Simulation summary

LaRe2Ni9 (R-3m), spin polarisation off by r2SCAN -> formation energy 0.00 eV per atom
LiBaP (P-6m2) by PBE -> volume 25.4 Å³ per atom
RbMgVO4 (R3) by r2SCAN -> net magnetic moment 0.00 μB per atom
yttrium bromide (YBr3) (C2/m) by r2SCAN+D4 -> calculated band gap 4.23 eV
Na7Fe2O2F9 (C2/m) by r2SCAN+U -> density 2.91 g/cm³, energy above competing phases 117 meV/atom
Sr3Fe2O5Cl2 (I4/mmm) by PBE -> density 4.55 g/cm³, energy above competing phases -15 meV/atom, cohesive energy 4.95 eV/atom
PbCdSe2 (R-3m) by r2SCAN+rVV10 -> density 7.73 g/cm³, energy above competing phases 36 meV/atom, cohesive energy 3.12 eV/atom
MnFeO3 (Pnma) by r2SCAN+rVV10 -> volume 10.9 Å³ per atom
Li2TcI6 (C2/m) by r2SCAN+rVV10 -> density 5.08 g/cm³, energy above competing phases 87 meV/atom, cohesive energy 2.73 eV/atom, states at Fermi level 0.20 per eV per atom
zinc silicate phase II by PBE -> shear modulus 46 GPa, Young's modulus 124 GPa
cobalt(II) oxide (CoO) (P63/mmc) by r2SCAN+U -> largest atomic moment 2.57 μB, magnetisation 0.00 T, lead of parallel spins over the best other order -81 meV per magnetic atom [expt.: CoO (Fm-3m): ordered moment 3.8 μB (for Co, bulk)]
RbCuHf2Te5 (Cmcm) by r2SCAN -> density 6.36 g/cm³, energy above competing phases -10 meV/atom, cohesive energy 4.14 eV/atom
Cu3TiO4 (P-1) by r2SCAN -> volume 11.8 Å³ per atom
MgTi2O4 (P-4m2) by PBE -> volume 11.0 Å³ per atom
SrLaCuTiO6 (F-43m) by r2SCAN -> net magnetic moment 0.00 μB per atom
thiodithiazyl dichloride (N2S3Cl2) (P21) by r2SCAN+D4 -> volume 22.6 Å³ per atom